DFT results

With r²SCAN+rVV10, we obtain for a surface O atom (bonded to 2 Si; 2.6 Å below the surface's top heavy atom; one of 10 alike) of α-quartz SiO2(10-10) with 7.6 vicinal silanols per nm² a shortest bond length O-Si of 1.61 Å and a longest bond length O-Si of 1.62 Å.